At the HSE06 hybrid DFT level, Au2BaO2 (I4_1/amd, #141) shows a calculated largest energy gap near the Fermi level of 2.463 eV and a calculated energy gap between occupied and unoccupied states of 2.463 eV.

At the HSE06 hybrid DFT level, a neutral F vacancy in RhF3 (Fd-3m) (32-atom cell) shows a calculated largest energy gap near the Fermi level of 0.850 eV, a total magnetization of the cell of 1 μ_B and a maximum spin magnetic moment on a single atom of 0.377 μ_B.